DFT results

compound & space group & method & result \\
\hline
Rb2LiGeBr5 & Cmc21 & r2SCAN meta-GGA & r2SCAN gap without the coupling 2.72 eV \\
Sc8CO3S3 & R-3m & r2SCAN meta-GGA & mean Bader charge (Sc) 1.51 e; mean Bader charge (C) -2.30 e; mean Bader charge (O) -1.59 e; mean Bader charge (S) -1.60 e \\
Zr2CoSi & P21/m & r2SCAN meta-GGA & resistivity times mean free path along worst axis 27.6 ×10⁻¹⁶ Ω m² \\
Y2Pd2Bi & P4/mbm & r2SCAN meta-GGA & mean Bader basin volume (Y) 15.7 Å³; mean Bader basin volume (Pd) 24.9 Å³; mean Bader basin volume (Bi) 32.3 Å³ \\
Rh2AsO6 & P42/mnm & r2SCAN meta-GGA & energy of formation -1.06 eV per atom \\
Sr2SnSe3 & Immm & r²SCAN+rVV10 & mean Bader charge (Sr) 1.50 e; mean Bader charge (Sn) 0.93 e; mean Bader charge (Se) -1.31 e \\
YScZn2 & Fm-3m & r2SCAN meta-GGA & absorption of a small sphere in water (400 to 700 nm) 16 μm²/μm³; absorption of a small sphere in water (700 to 1350 nm) 6.2 μm²/μm³ \\
CrZn2Al8 & C2/m & r2SCAN meta-GGA & resistivity times mean free path along worst axis 13.1 ×10⁻¹⁶ Ω m²; spin polarisation of current 2 % \\
PdPtAgZn & P4mm & r2SCAN meta-GGA & energy of formation -0.36 eV per atom \\
Ti3Rh4Zn & P4/mmm & r2SCAN meta-GGA & states at the Fermi level per eV per atom of its element (Ti 3d) 1.11; states at the Fermi level per eV per atom of its element (Rh 4d) 0.66; states at the Fermi level per eV per atom of its element (Zn 3d) 0.007 \\
Pb2PaMoO6 & C2/m & r²SCAN+U & Curie Weiss temperature -45 K \\
TlSe-type In0.5Ga0.5Te & - & r²SCAN+rVV10 & interband onset 0.89 eV; sunlight absorbed by an opaque piece 57 %; daylight through a 10 nm film 24 %; width of hyperbolic range 0.00 eV; mean interband ε2 from 800 to 2500 nm 1.7 \\